Computed values

1. AlB4As5 in Imm2: GFN1-xTB (tight binding) (remark: doubtful) CBM effective mass 0.36 m_e
2. K2Ca2SbBi in P4mm: SCAN+rVV10 CBM effective mass 0.22 m_e
3. SnHfBa2S6 in Pmn21: LAK CBM effective mass 0.43 m_e
4. GaSiO3 in P-31m, +1.5% shear strain between [1-100] and [0001]: hybrid DFT (HSE06) CBM effective mass 0.40 m_e
5. TaO2 (tantalum(IV) oxide) in I41/a, [110]–[001] shear strain: +4.5%: DFT (PBEsol) CBM effective mass 2.21 m_e
6. BTe in Fmm2, [010]–[100] shear strain: +3.38%: GLLB-SC (remark: doubtful) CBM effective mass 0.31 m_e
7. C16H8N2 in P-1, at 1 GPa: SCC-DFTB+LJ (tight binding) (remark: doubtful) CBM effective mass 9.21 m_e
8. GeSi5 in P-3m1, [0001] axis strained by +2%, remaining dimensions unchanged: GFN1-xTB (tight binding) CBM effective mass 0.34 m_e
9. scheelite-type SrMoO4 in I41/a: DFT (PBEsol) CBM effective mass 2.27 m_e
10. double perovskite Ba2NaO6I: DFT (PBEsol) CBM effective mass 0.49 m_e
11. Mg2HgS2Se in P3m1: DFT-LDA CBM effective mass 0.11 m_e
12. C10H2I2O2S2 in C2/c: rVV10 CBM effective mass 4.30 m_e